Simulation summary

| compound | case | functional | remark | result |
|---|---|---|---|---|
| chd* → cyclo[CH2CHCHCHCHCH]* + H* on the (111) facet of Ir precovered with 2.9 CH2CHCH2 per square nanometre | 1.03 nm² cell, chd: 1,3-cyclohexadiene | harmonic transition-state theory on RPBE//rev-vdW-DF2 | the layer rearranges into a higher form than its reference, and a lower one may exist; may be too fast, as any rise to the separated fragments isn't counted; the reactant is unbound in this method, so this means little | log10 k_fwd (s⁻¹) at 200 °C 5.7; log10 k_fwd (s⁻¹) at 300 °C 7.0; log10 k_fwd (s⁻¹) at 400 °C 7.9 |
| bare m-HfO2(001) surface | ordered monolayer of the carboxylic acid C7H5F9O2 (R-COOH → RCOO* + H*, R = 1H,1H,2H,2H-perfluorohexyl, H* on a surface anion), 3.79 molecules per nm², 1 per cell | rev-vdW-DF2 | this kind of calculation missed its lab check; such changes were mostly too negative; the surface may rebuild to a lower form; includes a rearrangement of the surface | Φ_coated − Φ_uncoated (step in E_vac at zero band bending) -0.04 eV |